DFT results

## SrMg4Ge3 (P4/mmm, tetragonal), K atom occupying a Sr lattice site, 1 in 4
HSE06 results
remark: doubtful: it includes the strain energy of another functional's geometry
substitutional energy: 1.31 eV

## KLaS2 (R-3m, rhombohedral), Bi atom occupying a La lattice site, 1 in 7
PET-OMat-S+D3(BJ) (machine-learned potential) results
substitutional energy: 4.39 eV

## ZrSn3S6Se2 (P3m1, trigonal), As atom occupying a S lattice site (site 4 of 6), 1 in 18
HSE06+D3(BJ) results
substitutional energy: 2.35 eV

## chalcopyrite CdSnAs2 (I-42d, tetragonal), Ag atom occupying a Sn lattice site, 1 in 8
MACE-MPA-0 (machine-learned potential) results
substitutional energy: 1.13 eV

## Sr2Zr3O8 (C2/m, monoclinic), H atom occupying an O lattice site (site 1 of 3), 1 in 16
HSE06 results
substitutional energy: 5.91 eV

## chalcopyrite AgInS2 (I-42d), Na substituting for In, 1 in 8
vdW-DF results
remark: doubtful: it includes the strain energy of another functional's geometry
substitutional energy: 0.97 eV

## Hg4Zn3Te7 (Cm), In substituting for Hg (site 4 of 4), 1 in 12
LDA results
remark: doubtful: it includes the strain energy of another functional's geometry
substitutional energy: 0.23 eV

## NpCuPO (P4/nmm), Lu substituting for Np, 1 in 8
r2SCAN results
substitutional energy: -1.75 eV

## CsCl-type IrAl, Ti atom occupying an Al lattice site, 1 in 16
vdW-DF-cx results
substitutional energy: 0.13 eV

## β-KP2BiSe6, Sn atom occupying a Bi lattice site, 1 in 4
r2SCAN results
substitutional energy: 0.70 eV

## Pt2AgSe4 (I41/amd, tetragonal), Ir atom occupying a Pt lattice site, 1 in 8
HSE06 results
substitutional energy: -0.77 eV

## CsKSiH6 (F-43m, cubic), Sb atom occupying a Si lattice site, 1 in 8
r2SCAN results
substitutional energy: 3.31 eV

## moganite (SiO2) (C2/c, monoclinic), Li atom occupying a Si lattice site (site 2 of 2), 1 in 18
PBEsol results
substitutional energy: 10.78 eV

## Ti3Ga (Pm-3n, cubic), Ge atom occupying a Ga lattice site, 1 in 8
r2SCAN+D3(BJ) results
substitutional energy: -0.42 eV

## MgY4Zn2Al (R-3m, rhombohedral), La atom occupying an Y lattice site (14-fold site), 1 in 16
r2SCAN-L results
remark: doubtful: it includes the strain energy of another functional's geometry
substitutional energy: 0.24 eV

## Ti2Ni (Fd-3m, cubic), As atom occupying a Ni lattice site, 1 in 8
r2SCAN+rVV10 results
substitutional energy: -1.26 eV

## Sr2FeAlO6 (P4/mmm), Ge substituting for Al, 1 in 4
r2SCAN results
substitutional energy: 2.17 eV

## Au8Ag3Al2 (Cmmm, orthorhombic), Ge atom occupying an Al lattice site, 1 in 4
PBEsol results
substitutional energy: 1.29 eV

## Hf2V3Rh (R-3m, rhombohedral), Zr atom occupying a Hf lattice site, 1 in 8
PET-OMat-S (machine-learned potential) results
substitutional energy: 0.09 eV

## ZnSiO3 ilmenite, Ge atom occupying a Si lattice site, 1 in 8
r2SCAN+rVV10 results
substitutional energy: 3.20 eV

## Ti2ZnSn (P4/mmm), Pb substituting for Sn, 1 in 8
r2SCAN+SOC results
substitutional energy: 0.74 eV

## Sc2Hf3N4 (P-3m1, trigonal), Bi atom occupying a Hf lattice site (3-fold site), 1 in 12
r2SCAN+SOC results
remark: doubtful: it includes the strain energy of another functional's geometry
substitutional energy: 3.13 eV

## Hf2AsP (R-3m), W substituting for Hf, 1 in 32
r2SCAN+SOC results
remark: doubtful: it includes the strain energy of another functional's geometry
substitutional energy: 3.12 eV

## V2PtSi2 (P4/mbm, tetragonal), Mo atom occupying a vanadium lattice site, 1 in 12
r2SCAN results
remark: doubtful: it includes the strain energy of another functional's geometry
substitutional energy: 0.61 eV